First-principles data

gallium zinc oxide (amorphous, 1 Ga per 1 Zn), Zn atom (bonded to 5 O; 3.14 Å from the defect) at interstitial H (charge +1; as a hydroxyl; nearest metals Ga at 2.3 Å, Zn at 2.4 Å, Zn at 2.5 Å, Ga at 2.7 Å and Ga at 2.8 Å)
functional: r²SCAN
remark: not checked against measurements; a learned potential made the glass; without the cell's charged background, about 0.2 eV higher per unit of positive charge; with the core hole its sign may differ
initial-state Zn 1s core-level shift (CLS) from the mean Zn binding energy in the defect-free film: 0.30 eV
ΔE$_{B}$(Zn 1s, initial state) with respect to the same site in the defect-free cell: 0.15 eV

indium zinc oxide (amorphous, 1 In per 1 Zn), Zn atom (bonded to 3 O; to 4 O without the defect; 1.70 Å from the defect) at an O vacancy (charge 0; the missing O was bonded to 2 In and 2 Zn; nearest metals Zn at 1.7 Å, In at 1.8 Å, In at 2.1 Å, Zn at 2.3 Å and Zn at 3.0 Å)
functional: r²SCAN
remark: not checked against measurements; a learned potential made the glass; with the core hole its sign may differ
initial-state Zn 1s core-level shift (CLS) from the mean Zn binding energy in the defect-free film: 0.84 eV
ΔE$_{B}$(Zn 1s, initial state) with respect to the same site in the defect-free cell: 0.69 eV

a-InGaZnO (In:Ga:Zn = 10:1:1), Zn atom (neighbours O at 1.81, 1.88 and 1.98 Å; nearest metal In at 2.94 Å; 2.48 Å from the defect) at an O vacancy (charge +2; the missing O was bonded to 2 In and 1 Zn; nearest metals In at 2.4 Å, Zn at 2.5 Å, In at 2.6 Å, In at 3.3 Å and In at 3.6 Å)
functional: r²SCAN
remark: not checked against measurements; a learned potential made the glass; the structure isn't a minimum in HSE06; includes a lasting rearrangement of the glass; without the cell's charged background, about 0.2 eV higher per unit of positive charge; with the core hole its sign may differ
initial-state Zn 1s core-level shift (CLS) from the mean Zn binding energy in the defect-free film: 0.85 eV
ΔE$_{B}$(Zn 1s, initial state) with respect to the same site in the defect-free cell: 1.21 eV

a-InGaZnO (In:Ga:Zn = 2:1:1), Zn atom (bonded to 4 O; 2.65 Å from the defect) at an O vacancy with one H 3.1 Å away (charge -1; as H on metal; the missing O was bonded to 1 Ga and 2 Zn; the metals nearest to the vacant site are Zn at 1.6 Å, Ga at 1.6 Å, Zn at 2.2 Å, Zn at 2.6 Å and In at 3.3 Å)
functional: r²SCAN
remark: not checked against measurements; a learned potential made the glass; the structure isn't a minimum in HSE06; it may ionize in a larger cell; metals trap two of the electrons, and in HSE06 such forms are almost never as stable as charge +1; without the cell's charged background, about 0.2 eV higher per unit of positive charge; with the core hole its sign may differ
initial-state Zn 1s core-level shift (CLS) from the mean Zn binding energy in the defect-free film: -0.10 eV
ΔE$_{B}$(Zn 1s, initial state) with respect to the same site in the defect-free cell: 0.20 eV